Computed values

- polar o-phase (Pca21) ZrO2 (001) film with 4 layers of metal ions and vacuum on both sides, 2 H2O added per 27 Å² cell on each of the two surfaces, polar c axis, (+) and (−) faces those of the as-cut slab: r2SCAN+rVV10 (remark: not checked against measurements) energy of the crystal that it was cut from relative to the bulk monoclinic (P21/c) phase 34.8 meV per cation
- polar o-phase (Pca21) HfO2 (001) film with 6 layers of metal ions and vacuum on both sides, 1 HCl added per 26 Å² cell on each of the two surfaces, polar c axis, (+) and (−) faces those of the as-cut slab: LDA on r2SCAN+rVV10 geometries (remark: not checked against measurements) energy of the crystal that it was cut from relative to the bulk monoclinic (P21/c) phase 48.6 meV per cation
- polar o-phase (Pca21) Hf0.5Zr0.5O2 (111) film with 8 layers of metal ions and vacuum on both sides, polar axis c, Hf and Zr in alternate planes, in-plane lattice relaxed, with areas as cut, bare: PBEsol on r2SCAN+rVV10 geometries (remark: not checked against measurements) energy of the crystal that it was cut from relative to the bulk monoclinic (P21/c) phase 55.2 meV per cation, vacuum level at the polarization's positive face minus that at its negative face -2.99 eV